First-principles data

NbSnS2Se2 (R3m), pressure: 3 GPa / r2SCAN+rVV10 / electronic density of states near the Fermi level (within about 0.2 eV) 0.637 states/eV per atom
Pt2Ni3B2 (C2/m), pressure: 4.5 GPa / r²SCAN / electronic density of states near the Fermi level (within about 0.2 eV) 0.446 states/eV per atom
Li7TaO6 (R3) / rVV10 / harmonic mean of the directional hole effective masses 1.167 m0
Co2Ga2Se5 (P-3m1), at 1.5 GPa / r2SCAN+rVV10 / calculated band-gap energy 0.00 eV